{"formula": "monoclinic Al₂Cd₁₆Mg₃Te₂₁", "sg": "Cm", "case": "far pair", "xc": "DFT (r2SCAN)", "a-axis lattice constant [angstrom]": 8.020, "lattice parameter b [angstrom]": 13.96, "lattice constant c [angstrom]": 26.38, "shortest Al–Al distance [angstrom]": 7.864}
{"formula": "AuPd", "case": "(100) film, about 9 Å thick ({0001} on the underlying hexagonal axes)", "xc": "DFT (PBEsol)", "a-axis lattice constant [angstrom]": 2.806, "lattice parameter b [angstrom]": 4.821, "mean NN distance [angstrom]": 2.778, "out-of-plane distance between the outermost atoms [angstrom]": 7.027}
{"formula": "hexagonal CrIr₃", "sg": "P6₃/mmc", "xc": "DFT (r2SCAN)", "a-axis lattice constant [angstrom]": 5.411, "lattice constant c [angstrom]": 4.314}
{"formula": "orthorhombic Mg₂PdY", "sg": "Cmcm", "xc": "DFT (r2SCAN)", "a-axis lattice constant [angstrom]": 4.184, "lattice parameter b [angstrom]": 10.18, "lattice constant c [angstrom]": 8.257}
{"formula": "wurtzite AsIn", "sg": "P6₃mc", "case": "Al(In) center, 12.5% Al", "xc": "hybrid DFT (HSE06)", "a-axis lattice constant [angstrom]": 4.271, "lattice constant c [angstrom]": 7.015, "average distance from the impurity site to the 4 nearest atoms [angstrom]": 2.503, "lattice volume change on a per-atom basis [%]": -2.713}
{"formula": "cubic BiPtSb", "sg": "P2₁3", "xc": "DFT (r2SCAN)", "a-axis lattice constant [angstrom]": 6.638}
{"formula": "CdZnO2", "sg": "Cm", "case": "Ga substituting for Cd (site 4 of 4), 1 in 8", "xc": "DFT (PBEsol)", "a-axis lattice constant [angstrom]": 22.82, "lattice parameter b [angstrom]": 3.374, "lattice constant c [angstrom]": 5.849, "average distance from the impurity site to the 4 nearest atoms [angstrom]": 1.893, "lattice volume change on a per-atom basis [%]": -1.455}
{"formula": "monoclinic ordered Mg₀.₂Cd₀.₆Zn₀.₂Te", "sg": "Cm", "xc": "DFT (r2SCAN)", "a-axis lattice constant [angstrom]": 7.894, "lattice parameter b [angstrom]": 4.558, "lattice constant c [angstrom]": 18.85}
{"formula": "cubic Nb₁₁W₅", "sg": "Pm-3m", "xc": "DFT (r2SCAN)", "a-axis lattice constant [angstrom]": 6.504}
{"formula": "LaRh2P2", "sg": "P3221", "xc": "DFT (r2SCAN)", "a-axis lattice constant [angstrom]": 6.729, "lattice constant c [angstrom]": 7.080}
{"formula": "tetragonal CuGeSr", "sg": "P4/nmm", "xc": "DFT (r2SCAN)", "a-axis lattice constant [angstrom]": 4.365, "lattice constant c [angstrom]": 7.068}
{"formula": "monoclinic FMoNaO₃", "sg": "P2₁/m", "xc": "DFT (r2SCAN)", "a-axis lattice constant [angstrom]": 6.492, "lattice parameter b [angstrom]": 3.679, "lattice constant c [angstrom]": 7.211, "density ρ [g cm⁻³]": 3.845, "mean NN distance [angstrom]": 1.911, "lattice angle β of the conventional cell [degrees]": 111.2}